First-principles data

DD-r2SCANH with spin-orbit coupling gives MoNS (space group No. 166) a bandgap difference (lowest direct − fundamental, DD-r2SCANH) of 0.06 eV.
DFT-r2SCAN predicts that LiPo4Te3 (space group P3121) (wavelength: 633, thickness: 10) has a smallest principal value of ħω_p of 5.10 eV, a ratio of the two largest principal plasma energies (smaller/larger) of 0.90, an optical transmission window width above the lowest-energy plasmon of 0.15 eV, an optical reflectance for 633 nm light of 93 %, a plasmonic quality factor −ε1/ε2 at 633 nm of 5.68 and a lightness in CIE L*a*b* colour space of 97.
rev-vdW-DF2 gives germanium diiodide (space group No. 166) a ρ of 5.03 g/cm^3 and an energy relative to competing phases of -133 meV per atom.
r2SCAN+U predicts that Ti3WO8 (space group P2/m) has a highest magnetic moment on any atom of 0.84 μ_B, a saturation magnetization of 0.00 T and a FM stabilisation energy against the most favourable competing order of -129.8 meV per magnetic atom.
DFT-r2SCAN gives Al2GaCu2 (space group No. 164) (spin-orbit: if heavy) a lowest principal value of ρe-ph at 300 K from r2SCAN with any correction for spin-orbit interaction of 7.62 micro-ohm cm, a r2SCAN electrical resistivity anisotropy ratio (max/min, including any SOC correction) of 1.64, a phonon-limited resistivity at 77 K from the Ziman formula (r2SCAN, including any spin-orbit correction) of 1.38 micro-ohm cm, a r2SCAN phonon-limited temperature coefficient of resistivity α at 300 K with any correction for spin-orbit coupling of 0.368 % per K, a τ_Drude (300 K, r2SCAN, SOC-corrected where applicable) of 12.4 fs and an unscreened free-carrier plasma energy (r2SCAN meta-GGA, any SOC correction included) of 6.73 eV.
DFT-r2SCAN gives Ac3ThBi4 (space group Pm-3m) a ρ of 9.33 g/cm^3, an energy relative to competing phases of 24 meV per atom, an atomization energy per atom of 4.34 eV per atom and a density of states at the Fermi level of 0.31 per eV per atom.
r2SCANh gives Ba2HfTa2O12B2 (space group No. 148) an enthalpy of formation of -3.26 eV per atom.
DFT-r2SCAN predicts that RhFe3YAs12 (space group No. 13) has an enthalpy of formation of -0.38 eV per atom.